PBE gives TaMoN2 (P3m1, No. 156) (remark: doubtful: it includes the strain energy of another functional's geometry) a formation energy of -0.63 eV per atom.
RPBE predicts that K2PtH4 (I4/mmm, No. 139) (remark: doubtful: it includes the strain energy of another functional's geometry) has a formation energy of -0.36 eV per atom.
LAK gives antifluorite Na2S (Fm-3m) (remark: doubtful: it includes the strain energy of another functional's geometry) a formation energy of -1.34 eV per atom. When Na2S (Fm-3m) is measured, the formation enthalpy is -364.8 kJ/mol (298 K).
PBE predicts that B31 NiSi (remark: doubtful: it includes the strain energy of another functional's geometry) has a formation energy of -0.46 eV per atom. Measurements on it find a formation enthalpy of -89.6 kJ/mol (298 K).
SevenNet-0 (machine-learned potential) gives MnFe5 (C2/m) a formation energy of 0.03 eV per atom.
PBE gives alpha-PbO2-type GeO2 a formation energy of -1.55 eV per atom. Measurements on GeO2 (quartz type, P3121) find a formation enthalpy of -131.7 kcal/mol.
PBEsol gives NaLiGa8 (C2/m, No. 12) a formation energy of -0.14 eV per atom.
PBEsol predicts that K2Li8TaNbO10 (P1, No. 1) has a formation energy of -2.33 eV per atom.
SevenNet-0 (machine-learned potential) predicts that Ta6AuSb (Pm-3, No. 200) has a formation energy of -0.10 eV per atom.
PBE gives InGaAl2O6 (Cm, No. 8) a formation energy of -2.31 eV per atom.
PBE predicts that TiIrO4 (Cmmm, No. 65) (remark: doubtful: it includes the strain energy of another functional's geometry) has a formation energy of -1.86 eV per atom.
MACE-MPA-0 (machine-learned potential) predicts that SnMoS4 (Cm) (remark: doubtful: it includes the strain energy of another functional's geometry) has a formation energy of -0.27 eV per atom.
PBEsol predicts that PbGe2Si3C3Sn3 (Cm, No. 8) (remark: doubtful: it includes the strain energy of another functional's geometry) has a formation energy of 0.51 eV per atom.
PBEsol predicts that GeSi5C5Sn (P3m1, No. 156) (remark: doubtful: it includes the strain energy of another functional's geometry) has a formation energy of 0.22 eV per atom.
PBEsol gives K2WCl6 (Fm-3m, No. 225) (remark: doubtful: it includes the strain energy of another functional's geometry) a formation energy of -1.37 eV per atom. As measured, it has a formation enthalpy of -1380 kJ/mol (single crystal, 298 K).
rev-vdW-DF2 gives MoReSe4 (Cm, No. 8) (remark: doubtful: it includes the strain energy of another functional's geometry) a formation energy of -0.36 eV per atom.
PBEsol predicts that AgAuCuSn (P3m1) has a formation energy of 0.06 eV per atom.
PBE gives LaCoSi (P4/nmm, No. 129) a formation energy of -0.66 eV per atom.
MACE-MPA-0+D3(BJ) (machine-learned potential) gives BiScSe2Te (R3m, No. 160) a formation energy of -0.90 eV per atom.
PBE gives Ge3C5 (P-43m) a formation energy of 0.68 eV per atom.
PBE predicts that IrNiSi2 (Pmn21, No. 31) has a formation energy of -0.62 eV per atom.
PBEsol gives SnGeSi (Imm2) a formation energy of 0.09 eV per atom.
LDA predicts that Zn6Se2STe3 (P31m) has a formation energy of -0.52 eV per atom.
PBE gives Sr2H3NO6 (P-62m, No. 189) a formation energy of -1.58 eV per atom.
optB86b-vdW gives Ge2STe (P21/m, No. 11) a formation energy of -0.24 eV per atom.
MACE-MPA-0 (machine-learned potential) predicts that AlTaO4 (C2/m, No. 12) has a formation energy of -3.11 eV per atom.
MACE-MPA-0 (machine-learned potential) predicts that In5GaN3As3 (P31m, No. 157) has a formation energy of 0.07 eV per atom.
PET-MAD-S 1.6 (machine-learned potential) gives Au4PbSiP4 (Amm2, No. 38) a formation energy of -0.02 eV per atom.
MACE-MPA-0 (machine-learned potential) predicts that Ga3AlAs3Sb (Cm, No. 8) has a formation energy of -0.31 eV per atom.
PBEsol gives Cs2LiInCl6 (Fm-3m, No. 225) a formation energy of -1.72 eV per atom.
r²SCAN predicts that Al2PAs (Cm, No. 8) (remark: doubtful: it includes the strain energy of another functional's geometry) has a formation energy of -0.69 eV per atom.
r²SCAN gives Nb2AsN (Pc, No. 7) a formation energy of -0.68 eV per atom.